Simulation summary

According to DFT (PBEsol), Zr2Ti2SnSb in I4mm has a formation energy per atom of -0.61 eV/atom.